Computed values

Q: What does r2SCAN+rVV10 give for the reaction Ta-O + HCl → Ta-Cl + H-O of one molecule with one Ta-O bond in Ta2O5 in the amorphous state (at the barrier top, for one 2.01 Å bond chosen for a low TS, joining the attacked Ta (5 O neighbours) and the leaving O (3 Ta neighbours, at 100° and 141° to the bond)) (remark: a learned potential made the glass; the attacked bond doesn't fully break)?
A: The imaginary wavenumber with the rest of the glass held still is 158 cm-1, the distance from the attacked Ta to the leaving O is 2.13 Å, the distance from the attacked Ta to the molecule's Cl is 2.81 Å, the distance from the molecule's Cl to the transferred H is 1.44 Å and the distance from the leaving O to the transferred H is 1.29 Å.

Q: What does r2SCAN+rVV10 give for the reaction Si-CH3 + CH3OH → Si-OCH3 + CH4 of one molecule with one Si-CH3 bond in Si30C10O55H30 supercell representing OSG (SiCOH) with 1 terminal methyl per 3 Si (at the transition state for a single 1.84 Å bond selected for its low TS energy, attacked Si coordinated by 3 O and 1 C, leaving C by 3 H and 1 Si at 110°, 111° and 112° to that bond) (remark: the glass is a bond-switching model)?
A: The imaginary wavenumber with the rest of the glass held still is 1129 cm-1, the distance from the attacked Si to the leaving C is 2.19 Å, the distance from the attacked Si to the molecule's O is 1.76 Å, the distance from the molecule's O to the transferred H is 1.12 Å and the distance from the leaving C to the transferred H is 1.50 Å.

Q: What does r2SCAN+rVV10 give for the reaction Si-N + H2 → Si-H + H-N of one molecule with one Si-N bond in a-SiCN:H (21 at.% H, Si46N32C26H28) (at one 1.94 Å bond picked for a low transition state, with the attacked Si bonded to 2 N and 2 C, and the leaving N to 3 Si at angles of 103° and 144° to the bond, at the transition state) (remark: the glass is a bond-switching model)?
A: The imaginary wavenumber with the rest of the glass held still is 762 cm-1, the distance from the attacked Si to the leaving N is 2.43 Å, the distance from the attacked Si to the molecule's attacking H is 1.76 Å, the distance from the molecule's attacking H to the transferred H is 0.86 Å and the distance from the leaving N to the transferred H is 1.57 Å.

Q: What does r2SCAN+rVV10 give for the reaction Si-H + CH3OH → Si-OCH3 + H2 of one molecule with one Si-H bond in hydrogenated amorphous Si network (H12Si108) in which 10% of the atoms are H (at one 1.49 Å bond picked as typical, with the attacked Si bonded to 1 H and 3 Si, and the leaving H to 1 Si, at the transition state) (remark: a learned potential made the glass)?
A: The imaginary wavenumber with the rest of the glass held still is 971 cm-1, the distance from the attacked Si to the leaving H is 1.70 Å, the distance from the attacked Si to the molecule's O is 1.91 Å, the distance from the molecule's O to the transferred H is 1.36 Å and the distance from the leaving H to the transferred H is 0.93 Å.

Task: estimate the r2SCAN+rVV10 result for the reaction P-O + H2S → P-SH + H-O of one molecule with one P-O bond in phosphorus-doped oxide (PSG) with 1 P per 8 Si (Si32P4O74 cell) (transition state of attack on P bonded to 4 O at one representative 1.55 Å bond, leaving O bonded to 1 P and 1 Si, 152° bond angle at that O) (remark: the glass is a bond-switching model; other bonds change too; the highest of 2 saddles; a higher saddle may lie on the way).
Answer: imaginary wavenumber with the rest of the glass held still 177 cm-1, distance from the attacked P to the leaving O 2.18 Å, distance from the attacked P to the molecule's S 2.06 Å, distance from the molecule's S to the transferred H 3.75 Å and distance from the leaving O to the transferred H 1.49 Å